Simulation summary

clean Ru(0001) vs. amorphous Al2O3 with 7.2 OH/nm², initial uptake of isopropoxodimethylaluminium after the inhibitor bis(dimethylamino)dimethylsilane (100 Pa; a full layer wherever it stays), 10 Pa precursor partial pressure | transition-state theory on r2SCAN+rVV10 (no better than guessing on published processes) (remark: this method missed its lab check on sticking probabilities; first steps on ideal surfaces, not a film's selectivity; one patch of a glass that a learned potential made; the limits are for a further step that takes 1 s or no time; the slab has a lower form; this approach missed its lab check on selectivity; uptake on Ru(0001) is rough) | lower limit of log10 of the uptake-rate ratio Ru(0001)/Al2O3 at 150 °C: -5.0 | upper bound for the uptake rate on Ru(0001) relative to that on Al2O3, as log10, at 150 °C: -0.3